DFT results

compound & space group & case & theory & volume per atom [Å^3/atom] \\
\hline
Li$_2$ScF$_5$ & Immm & under an applied pressure of 6 GPa & DFT-PBEsol & 11.7 \\